First-principles data

[PBEsol] body-centered cubic Nb, point defect Sb_Nb (remark: this method makes the host too soft in shear; this method missed its lab check): rate of change of formation energy with (110) in-plane biaxial tensile strain = -13 meV/%, dE_f/dε (uniaxial stress ∥ [100], tensile ε > 0) = -8 meV/%